Formula  System  Method  Remark  Result
the aqueous reaction H2O + Sn(OH)2(CH3)(OSn(OH)2(CH3)) → Sn(OH)3(CH3) + Sn(OH)3(CH3)  undissociated molecules at 1 mol/L in pure water, no explicit solvent  PBE0-D3(BJ)/SMD//B3LYP-D4  checked against only a few measurements  Δ_rG(25 °C) -11.6 kJ/mol
aqueous reaction HOOCCOOH + Ga(OH)2(NHGa(OH)2(H2O))(H2O) → Ga(OH)2(OC(O)(C(O)(OH)))(H2O) + Ga(OH)2(NH2)(H2O)  solutes in molecular (undissociated) form, 1 M in pure water, implicit solvation only  ωB97M-V/SMD//B3LYP-D4  checked against only a few measurements  Δ_rG(25 °C) -36.5 kJ/mol; ΔE_rxn (electronic) -27.5 kJ/mol
H2O + Ge(OH)(GeH3)(SiH3)2 reaction yielding Ge(OH)2(GeH3)(SiH3) + SiH4 in water  solutes in molecular (undissociated) form, 1 M in pure water, implicit solvation only  LC-ωPBE-D3(BJ)/SMD//B3LYP-D4  checked against only a few measurements  Δ_rG(25 °C) -18.3 kJ/mol
reaction Si(CH3)3(OSiH3) + H2SO4 → Si(CH3)3(OS(O)2(OH)) + SiH3(OH) in aqueous solution  solutes in molecular (undissociated) form, 1 M in pure water, implicit solvation only  DLPNO-CCSD(T)/CBS//B3LYP-D4 plus ωB97M-V/SMD solvation  checked against only a few measurements  Δ_rG(25 °C) -2.4 kJ/mol
aqueous reaction CH6O6Si4 (SMILES C[Si]12O[SiH]3O[SiH](O[SiH](O3)O1)O2) + HF → CH7FO6Si4 (SMILES C[Si]1(F)O[SiH]2O[SiH](O)O[SiH](O2)O1)  solutes in molecular (undissociated) form, 1 M in pure water, implicit solvation only  DLPNO-CCSD(T)/CBS//B3LYP-D4 plus ωB97M-V/SMD solvation  checked against only a few measurements; the continuum hydrates HF too weakly  Δ_rG(25 °C) -77.0 kJ/mol
NH2OH + Si(OH)2(OSiH3)2 reaction yielding Si(OH)2(ONH2)(OSiH3) + SiH3(OH) in water  solutes in molecular (undissociated) form, 1 M in pure water, implicit solvation only  r²SCAN-D4/SMD//B3LYP-D4  checked against only a few measurements  Δ_rG(25 °C) 18.2 kJ/mol
HF + SiH(OH)(NH2)(SiH3) reaction yielding SiF(OH)(NH2)(SiH3) + H2 in water  solutes in molecular (undissociated) form, 1 M in pure water, implicit solvation only  PBE0-D3(BJ)/SMD//B3LYP-D4  checked against only a few measurements; the continuum hydrates HF too weakly  Δ_rG(25 °C) -115.9 kJ/mol
conversion of [Si(O)(OH)2(OSiH3)]⁻ and H2O to [Si(O)(OH)3]⁻ and SiH3(OH) in water  solutes in molecular (undissociated) form, 1 M in pure water, implicit solvation only  LC-ωPBE-D3(BJ)/SMD//B3LYP-D4  checked against only a few measurements  Δ_rG(25 °C) 8.0 kJ/mol
Si(CH3)(NH2)2(NHSiH3) + HF reaction yielding SiF(CH3)(NH2)2 + SiH3(NH2) in water  solutes in molecular (undissociated) form, 1 M in pure water, implicit solvation only  ωB97M-V/SMD//B3LYP-D4  checked against only a few measurements; the continuum hydrates HF too weakly  Δ_rG(25 °C) -87.0 kJ/mol; ΔE_rxn (electronic) -80.1 kJ/mol
aqueous reaction HF + H8O13Si8 (SMILES O[Si]12O[SiH]3O[SiH]4O[SiH]5O[SiH](O3)O[SiH](O[SiH](O5)O[SiH](O4)O1)O2) → H9FO13Si8 (SMILES O[SiH]1O[SiH]2O[SiH]3O[SiH](O1)O[SiH]1O[SiH](O3)O[SiH](O2)O[Si](O)(F)O1)  solutes in molecular (undissociated) form, 1 M in pure water, implicit solvation only  ωB97M-V/SMD//B3LYP-D4  checked against only a few measurements; the continuum hydrates HF too weakly  Δ_rG(25 °C) -8.3 kJ/mol; ΔE_rxn (electronic) -45.8 kJ/mol
HF + TiF3(NH2) reaction yielding NH3 + TiF4 in water  solutes in molecular (undissociated) form, 1 M in pure water, implicit solvation only  ωB97M-V/C-PCM//B3LYP-D4  checked against only a few measurements  Δ_rG(25 °C) -74.5 kJ/mol
H2O + Sn(OH)3(OSn(OH)3) → 2 Sn(OH)4 (aqueous)  solutes in molecular (undissociated) form, 1 M in pure water, implicit solvation only  LC-ωPBE-D3(BJ)/SMD//B3LYP-D4  checked against only a few measurements  Δ_rG(25 °C) -11.4 kJ/mol